First-principles data

the Pd3Si-terminated Fe2P-type Pd2Si(0001) / 7 atomic planes of Ta-terminated rock-salt TaN(111) / Pd3Si-terminated Fe2P-type Pd2Si(0001) junction (listed from the bottom up, matched at 1:4:1 surface cells, strained by up to 2.7%, each crystal's close-packed rows turned from the last one's by 9° then 9°, the two leads aligned) was studied in r2SCAN (remark: an idealized interface; a layer is distorted or partly rebuilt; a lower structure may exist), where its interface distance d_int between TaN and the top Pd2Si equals 2.13 Å, its minimum N–Si separation across the TaN/upper Pd2Si interface equals 3.58 Å, its minimum N–Pd separation across the TaN/upper Pd2Si interface equals 3.34 Å, its minimum Ta–Si separation across the TaN/upper Pd2Si interface equals 2.74 Å and its minimum Ta–Pd separation across the TaN/upper Pd2Si interface equals 2.67 Å.
the C11b-MoSi2(110)/B1-TaN(111) (7 atomic planes, N-terminated)/C11b-MoSi2(110) stack (listed from the bottom up, matched at 3:7:3 surface cells, strained by up to 3.3%, each crystal's close-packed rows turned from the last one's by 19° then 19°) was studied in r2SCAN (remark: an idealized interface; a layer is distorted or partly rebuilt), where its interface distance d_int between TaN and the top MoSi2 equals 2.99 Å, its minimum N–Si separation across the TaN/upper MoSi2 interface equals 3.09 Å, its minimum N–Mo separation across the TaN/upper MoSi2 interface equals 3.38 Å and its minimum Ta–Si separation across the TaN/upper MoSi2 interface equals 2.60 Å.